DFT results

Task: estimate the PBEsol (partly with r2SCAN force constants) + T-matrix result for silicon-site cobalt in 3C-silicon carbide (space group F-43m, #216) (charge state +1) (remark: not checked against measurements; the defect's scattering is probably a little low; a charged defect's resonance can depend on the cell's size; from a small supercell, whose images affect the defect strongly).
Answer: lowest resonant phonon-scattering frequency, sharp or broad, from the scattering phase shifts 6.6 THz

Task: estimate the HSE06 (partly with r2SCAN force constants) + T-matrix result for oxygen-site arsenic in indium gallium zinc oxide (space group R3m, #160) (neutral defect on the Ga1Zn3-coordinated oxygen site of the ordered structure, 1 unpaired spin) (remark: not checked against measurements; leaves out scattering by the defect's spin or reorientation; the real, disordered material conducts heat much less well).
Answer: lowest resonant phonon-scattering frequency, sharp or broad, from the scattering phase shifts 1.8 THz

Task: estimate the r2SCAN + T-matrix result for indium-site magnesium in c-indium oxide (In site with C2 symmetry, charge state -1) (remark: not checked against measurements; the defect's scattering is probably a little low; a charged defect's resonance can depend on the cell's size).
Answer: lowest resonant phonon-scattering frequency, sharp or broad, from the scattering phase shifts 4.8 THz

Task: estimate the HSE06 (partly with r2SCAN force constants) + T-matrix result for arsenic-site fluorine in cubic boron arsenide (defect charge +1, 1 unpaired spin, with off-site relaxation of F) (remark: not checked against measurements; leaves out scattering by the defect's spin or reorientation; from a small supercell, whose images affect the defect strongly).
Answer: lowest resonant phonon-scattering frequency, sharp or broad, from the scattering phase shifts 3.3 THz